## HT-clinoenstatite magnesium metasilicate, under biaxial strain of -1.5% in the (001) plane
PW91 results
energy relative to the unstrained cell: 3.451 meV/atom
mean in-plane stress, positive in tension: -2.825 GPa

## kyanite (Al2SiO5) in P-1, +1.5% strain applied along the [001] axis
rigid-ion Morse (force field) results
energy relative to the unstrained cell: 1.644 meV/atom
uniaxial stress, positive in tension: 3.804 GPa

## Mo1 S3 Se1 W1 in P3m1, under biaxial strain of +1.6% in the (0001) plane
PET-OMat-S+D3(BJ) (machine-learned potential) results
energy relative to the unstrained cell: 7.267 meV/atom
mean in-plane stress, positive in tension: 3.945 GPa

## Al1 La1 Ru1 in Imma, under biaxial strain of +0.75% in the (001) plane
PET-MAD-S 1.6 (machine-learned potential) results
energy relative to the unstrained cell: 1.088 meV/atom
mean in-plane stress, positive in tension: 1.170 GPa

## Al3 Co1 Cu1 Ni1 in Amm2, +3% shear deformation between [100] and [001]
EAM (force field) results
energy relative to the unstrained cell: 2.373 meV/atom
shear stress: 1.900 GPa

## Hf1 S8 Ti2 Zr1 in Cmm2, under biaxial strain of -1% in the (001) plane
GFN1-xTB (tight binding) results
energy relative to the unstrained cell: 1.700 meV/atom
mean in-plane stress, positive in tension: -1.345 GPa

## S1 Te1 W1 in P-6m2, +3.6% [11-20] uniaxial strain, lateral dimensions fixed
SCAN results
remark: doubtful: it includes the strain energy of another functional's geometry
energy relative to the unstrained cell: 5.346 meV/atom

## orthorhombic nickel germanide in Pnma, -1% strain applied along the [010] axis
PET-OMAD-S (machine-learned potential) results
energy relative to the unstrained cell: 0.232 meV/atom
uniaxial stress, positive in tension: -0.572 GPa

## WMoS4, sheet, -0.75% biaxial strain in its plane
CHGNet 0.3.0+D3(BJ) (machine-learned potential) results
energy relative to the unstrained cell: 1.335 meV/atom
mean in-plane stress, positive in tension: -1.023 N/m

## Li2TiF6 in P42/mnm, -4.5% biaxial strain in the (001) plane, other dimensions held
PBEsol results
energy relative to the unstrained cell: 20.75 meV/atom
mean in-plane stress, positive in tension: -7.760 GPa

## Cd1 S3 Se1 Zn3 in R3m, under biaxial strain of +3% in the (0001) plane
PBEsol results
energy relative to the unstrained cell: 14.97 meV/atom
mean in-plane stress, positive in tension: 3.780 GPa

## TaV2MoCN3 in P3m1, +2.4% biaxial strain in the (0001) plane, other dimensions held
MACE-MPA-0 (machine-learned potential) results
energy relative to the unstrained cell: 23.97 meV/atom
mean in-plane stress, positive in tension: 15.10 GPa

## Cs4 S4 Sn1 in P-43m, +3.6% equibiaxial strain in (001), other strain components zero
PET-OMat-S (machine-learned potential) results
energy relative to the unstrained cell: 6.300 meV/atom
mean in-plane stress, positive in tension: 0.574 GPa

## Ba2 O9 Sr1 Ti3 in Pmm2, +2% [010] uniaxial strain, lateral dimensions fixed
r²SCAN results
energy relative to the unstrained cell: 4.546 meV/atom
uniaxial stress, positive in tension: 5.579 GPa

## MoSTe, sheet, +2% biaxial strain in its plane
Stillinger-Weber (force field) results
energy relative to the unstrained cell: 7.644 meV/atom
mean in-plane stress, positive in tension: 1.782 N/m

## PbO (lead(II) oxide), 2D slab, +1.5% in-plane uniaxial strain perpendicular to the shortest lattice vector
PBE results
energy relative to the unstrained cell: -0.025 meV/atom
uniaxial stress, positive in tension: -0.012 N/m

## Al2 Ru1 in I4/mmm, +2% strain applied along the [100] axis
PBE results
energy relative to the unstrained cell: 3.767 meV/atom
uniaxial stress, positive in tension: 4.321 GPa

## Ba2 O6 Ti1 Zr1 in Fm-3m, under biaxial strain of -1% in the (001) plane
PET-OMat-S (machine-learned potential) results
energy relative to the unstrained cell: 2.810 meV/atom
mean in-plane stress, positive in tension: -3.244 GPa

## MgZnO2 in Pmn21, -2% biaxial strain in the (001) plane
PET-OMAD-S (machine-learned potential) results
energy relative to the unstrained cell: 6.299 meV/atom
mean in-plane stress, positive in tension: -4.176 GPa

## GeSiO4 in Cmmm, +2% biaxial strain in the (001) plane, other dimensions held
PBEsol results
energy relative to the unstrained cell: 10.66 meV/atom
mean in-plane stress, positive in tension: 9.620 GPa

## Al7As4Sb3 in R3m, -4.5% biaxial strain in the (0001) plane
MACE-MPA-0+D3(BJ) (machine-learned potential) results
energy relative to the unstrained cell: 43.74 meV/atom
mean in-plane stress, positive in tension: -6.332 GPa

## SiO2 in Pna21, +1.2% uniaxial strain along [001]
Tersoff (force field) results
energy relative to the unstrained cell: 0.659 meV/atom
uniaxial stress, positive in tension: 1.135 GPa

## TaO2F (tantalum dioxyfluoride) in P4_2/mmc, under biaxial strain of +1.5% in the (001) plane
PBE results
energy relative to the unstrained cell: 9.143 meV/atom
mean in-plane stress, positive in tension: 6.501 GPa

## 4H-zinc sulphide in P6_3mc, under biaxial strain of -0.75% in the (0001) plane
PBEsol results
energy relative to the unstrained cell: 1.235 meV/atom
mean in-plane stress, positive in tension: -1.196 GPa